1. SiSb (P-6m2): AFQMC on cohesion (against r2SCAN) cohesive energy correction ΔE_coh from AFQMC 0.15 eV per atom
2. palmierite-type Ba₃Nb₂O₈ (R-3m): AFQMC on cohesion (against r2SCAN) cohesive energy correction ΔE_coh from AFQMC 0.00 eV per atom
3. ZnBe₃Se₄ (P-43m): AFQMC on cohesion (against r2SCAN) cohesive energy correction ΔE_coh from AFQMC -0.02 eV per atom
4. rhombohedral GeTe: AFQMC on cohesion (against r2SCAN) cohesive energy correction ΔE_coh from AFQMC 0.09 eV per atom
5. Al₂SnTe (I-42d): AFQMC on cohesion (against r2SCAN+rVV10) cohesive energy correction ΔE_coh from AFQMC -0.07 eV per atom
6. Li3TeSe3Cl (R3m): AFQMC on cohesion (against r2SCAN+rVV10) cohesive energy correction ΔE_coh from AFQMC -0.03 eV per atom
7. B20 OsSi: AFQMC on cohesion (against r2SCAN) cohesive energy correction ΔE_coh from AFQMC 0.36 eV per atom
8. CuZn₂AlTe₄ (I-42m): AFQMC on cohesion (against r2SCAN+rVV10) cohesive energy correction ΔE_coh from AFQMC -0.16 eV per atom
9. ordered Mg₀.₅Cd₀.₅Se (P-4m2): AFQMC on cohesion (against r2SCAN+rVV10) cohesive energy correction ΔE_coh from AFQMC -0.14 eV per atom
10. Ag3AuS2 (R-3m): AFQMC on cohesion (against r2SCAN+rVV10) cohesive energy correction ΔE_coh from AFQMC -0.20 eV per atom
11. Te-I: AFQMC on cohesion (against r2SCAN+rVV10) cohesive energy correction ΔE_coh from AFQMC -0.15 eV per atom
12. chalcopyrite BeSnP₂: AFQMC on cohesion (against r2SCAN) cohesive energy correction ΔE_coh from AFQMC 0.07 eV per atom
13. CaAg2SnS4 (P-42m): AFQMC on cohesion (against r2SCAN) cohesive energy correction ΔE_coh from AFQMC 0.01 eV per atom
14. Si: AFQMC on cohesion (against r2SCAN) cohesive energy correction ΔE_coh from AFQMC 0.09 eV per atom
15. BaMgO₂ (P3₁21): AFQMC on cohesion (against r2SCAN) cohesive energy correction ΔE_coh from AFQMC -0.09 eV per atom
16. Ca₄N₂BrF (R-3m): AFQMC on cohesion (against r2SCAN) cohesive energy correction ΔE_coh from AFQMC -0.17 eV per atom
17. ordered In₀.₇₅Al₀.₂₅N (Cm): AFQMC on cohesion (against r2SCAN) cohesive energy correction ΔE_coh from AFQMC 0.12 eV per atom
18. tetragonal GeS2 (I-42d): AFQMC on cohesion (against r2SCAN+rVV10) cohesive energy correction ΔE_coh from AFQMC -0.02 eV per atom
19. ZnAlBS₄ (I-4): AFQMC on cohesion (against r2SCAN) cohesive energy correction ΔE_coh from AFQMC 0.04 eV per atom
20. anti-Ruddlesden–Popper Ba₄As₂O: AFQMC on cohesion (against r2SCAN+rVV10) cohesive energy correction ΔE_coh from AFQMC -0.35 eV per atom
21. ZnAlPSe (R3m): AFQMC on cohesion (against r2SCAN) cohesive energy correction ΔE_coh from AFQMC 0.06 eV per atom
22. ordered Sr₀.₇₅Ca₀.₂₅S (Cmmm): AFQMC on cohesion (against r2SCAN+rVV10) cohesive energy correction ΔE_coh from AFQMC -0.19 eV per atom
23. ZnAl2S4 (Fd-3m): AFQMC on cohesion (against r2SCAN) cohesive energy correction ΔE_coh from AFQMC 0.09 eV per atom
24. rhombohedral AlF₃: AFQMC on cohesion (against r2SCAN) cohesive energy correction ΔE_coh from AFQMC 0.00 eV per atom
25. RbIO₄ (I4₁/a): AFQMC on cohesion (against r2SCAN) cohesive energy correction ΔE_coh from AFQMC -0.01 eV per atom
26. CaAlSiH (P3m1): AFQMC on cohesion (against r2SCAN) cohesive energy correction ΔE_coh from AFQMC -0.10 eV per atom
27. BiMgO₃ (R3): AFQMC on cohesion (against r2SCAN) cohesive energy correction ΔE_coh from AFQMC -0.02 eV per atom
28. β-Ge3N4 (P63/m): AFQMC on cohesion (against r2SCAN) cohesive energy correction ΔE_coh from AFQMC 0.11 eV per atom
29. CaAg₂GeSe₄ (P-42m): AFQMC on cohesion (against r2SCAN) cohesive energy correction ΔE_coh from AFQMC 0.01 eV per atom
30. CuAlTe2 (I-42d): AFQMC on cohesion (against r2SCAN) cohesive energy correction ΔE_coh from AFQMC 0.04 eV per atom
31. CaMgF₄ (P2/c): AFQMC on cohesion (against r2SCAN) cohesive energy correction ΔE_coh from AFQMC -0.06 eV per atom
32. Ga₄GeSb₂Se (I-42m): AFQMC on cohesion (against r2SCAN) cohesive energy correction ΔE_coh from AFQMC 0.15 eV per atom